Ba2 Ge1 S8 Si1 Sr2 in Pm | r²SCAN | energy of formation -1.79 eV/atom
C15 NbCo2 | RPA@r2SCAN | energy of formation -0.09 eV/atom; vs experimental value: formation enthalpy -13.7 kcal/mol (298 K)
Mn4 Ti1 W1 in P-3m1 | GGA-PBEsol | energy of formation -0.23 eV/atom
Al6 Ti1 in C2/m | HSE06 | energy of formation -0.11 eV/atom
Au3 Ta1 in Fm-3m | PBEsol+SOC | energy of formation -0.04 eV/atom
Ba1 O3 Pd1 in P63/mmc | N12 | energy of formation -1.39 eV/atom
Hf4 S1 Se9 Ti1 in P3m1 | PET-OMat-S (machine-learned potential) (remark: doubtful: it includes the strain energy of another functional's geometry) | energy of formation -1.29 eV/atom
Sn2 Ta1 Ti3 in P-3m1 | HSE06 (remark: doubtful: it includes the strain energy of another functional's geometry) | energy of formation -0.33 eV/atom
Cd1 Pb1 Se4 Sn2 in Imma | AM05 (remark: doubtful: it includes the strain energy of another functional's geometry) | energy of formation -0.49 eV/atom
Ca1 Cl4 Ge1 in C2/m | LDA (remark: doubtful: it includes the strain energy of another functional's geometry) | energy of formation -1.77 eV/atom
O6 Ru1 Sr2 Zn1 in I4/m | HSE06 | energy of formation -1.84 eV/atom
Cu2 S3 Si1 in Cm | r²SCAN | energy of formation -0.43 eV/atom